Simulation summary

| Crystal | Space group | Case | Theory | Remark | Result |
|---|---|---|---|---|---|
| Cs1 Hf1 N4 Re1 | #173 | (21-30)-oriented surface | r2SCAN+rVV10 | perhaps lowered by a distortion | surface energy 1.23 J/m2 |
| O1 Rb1 Te2 Zr2 | #164 | - | r2SCAN+rVV10 | - | surface energy of the lowest termination of the easiest face 0.11 J/m² |
| YZrRe4 | P63mc | (21-30) surface | r2SCAN | - | surface energy 2.66 J/m2 |
| O4 Pa1 Y1 | #227 | - | SCAN | - | net magnetic moment 0.00 μB/atom |
| Cu1 Ga11 Hf14 Os20 | #82 | treated as non-magnetic | r2SCAN | - | formation energy -0.49 eV/atom |
| MgRh3Be | Pm-3m | - | r2SCAN+rVV10 | - | calculated band gap 0.00 eV |
| Mo1 O10 Ti1 V2 | #4 | - | HSE06 | - | calculated least direct gap 3.19 eV |
| Al1 Cu2 Pt4 Zn1 | #65 | - | r2SCAN | - | formation energy -0.60 eV/atom |
| Co6 O7 | #12 | - | r2SCAN+U+rVV10 | - | bulk modulus 135 GPa |
| Gd2 Ge2 O7 | #12 | - | HSE06 | - | calculated band gap 5.78 eV |
| As1 Nb1 Si1 | #129 | (001)-oriented surface | r2SCAN | - | surface energy 0.92 J/m2 |
| TbNi4B | P6/mmm | - | r2SCAN | - | volume 12.1 Å³/atom |
| Ca4 Ga6 Pt7 | #229 | - | r2SCAN | - | formation energy -0.95 eV/atom |
| B2 Hf1 Ni1 | #63 | (151)-oriented surface, treated as non-magnetic | r2SCAN | - | surface energy 2.85 J/m2 |
| Bi1 Nd2 Pr3 Pt2 | #42 | - | r2SCAN | - | shear modulus 19 GPa; Young's modulus 52 GPa |
| Li3 S8 Sb1 Zn4 | #81 | - | HSE06 | - | calculated band gap 1.77 eV |
| C2 Sc1 Ta1 | #227 | (100)-oriented surface | r2SCAN | - | adsorption energy of H by r2SCAN -0.75 eV; adsorption energy of Cl by r2SCAN -0.88 eV; adsorption energy of H less that of Cl by r2SCAN 0.14 eV |
| Ra3Cl | P6322 | - | r2SCAN | - | calculated band gap 0.00 eV |
| ordered Sc0.125Ga0.875N | #8 | - | r2SCAN | - | density 5.70 g/cm³; energy above competing phases 71 meV/atom; cohesive energy 4.66 eV/atom |
| Bi1 Sn1 | #194 | - | r2SCAN+rVV10 | - | net magnetic moment 0.00 μB/atom |
| 24R-SiC | #160 | - | the study of doping limits (r2SCAN, against HSE06's band edges) | - | n-type doping limit below the conduction-band bottom -1.88 eV; p-type doping limit above the valence-band top -0.63 eV |
| Co3SeS | R3 | - | r2SCAN | - | largest atomic moment 1.78 μB; magnetisation 0.00 T; lead of parallel spins over the best other order -93 meV per magnetic atom |
| Ho2Mn2O7 | P21 | - | r2SCAN+U | - | density 7.66 g/cm³; energy above competing phases 55 meV/atom |
| Zr6Ge2Si | P-62m | - | r2SCAN | - | volume 20.2 Å³/atom |